Simulation summary

formula	space group	case	functional	remark	overall reaction energy, normalised to the number of atoms removed [eV]
ZrF4 in its bulk form	C2/c	etch reaction ZrF4(s) + 2 NMe3(g) → ZrF4(NMe3)2(g)	ωB97M-V//r2SCAN+rVV10	only r2SCAN+rVV10 has a lab check's verdict	0.41